Simulation summary

At the GGA-PBE level, Zr2SrBaO6 (P4/mmm, No. 123) (external pressure of 8 GPa) shows a lattice constant a of 4.139 Å, a lattice constant c of 8.276 Å, a density of 5.896 g/cm³, a mean distance to the nearest neighbour of 2.231 Å, a shortest distance from Zr to its first shell of neighbours of 2.042 Å and a longest distance from Zr to its first shell of neighbours of 2.096 Å. According to r2SCAN+D3(BJ), Al2NP (P3m1, No. 156) has a lattice constant a of 3.329 Å, a lattice constant c of 16.95 Å, a density of 3.029 g/cm³ and a mean distance to the nearest neighbour of 2.064 Å. According to GGA-PBEsol, wurtzite cadmium(II) selenide has a lattice constant a of 4.308 Å, a lattice constant c of 7.030 Å, a density of 5.624 g/cm³, a mean distance to the nearest neighbour of 2.636 Å, a shortest distance from Se to its first shell of neighbours of 2.636 Å and a longest distance from Se to its first shell of neighbours of 2.641 Å. Measurements on it find a = 6.05 Å and a density of 5.67 g/cm³ (hexagonal). At the GGA-PBE level, Mo2Fe (Fmmm) (+1% uniaxial strain along [001]) shows a lattice constant a of 3.137 Å, a lattice constant b of 4.265 Å, a lattice constant c of 12.99 Å, a density of 9.467 g/cm³, a mean distance to the nearest neighbour of 2.619 Å and a shortest distance from Fe to its first shell of neighbours of 2.619 Å.